Simulation summary

Crystal & Space group & System & Theory & Result \\
\hline
AlCoTi & Cmcm, #63 & (001)-oriented surface, thickness t = 8.0 Å & r²SCAN & mean density of states in a window of roughly ±0.2 eV centred on EF 0.750 states/eV per atom \\
CuMnSrTe₃ & P2₁/m, #11 & (010)-oriented surface, thickness t = 8.3 Å & r²SCAN+rVV10 & mean density of states in a window of roughly ±0.2 eV centred on EF 0.318 states/eV per atom; DOS spin polarization near EF 96.12 %; highest spin moment of any atom 4.241 μB \\